Calculations on single Pd adatom on a defect-free, free-standing h-BN monolayer with HSE06+rVV10 on r2SCAN+rVV10 geometries (remark: not checked against measurements) yield a penetration barrier through the sheet from the landing site of 7.57 eV.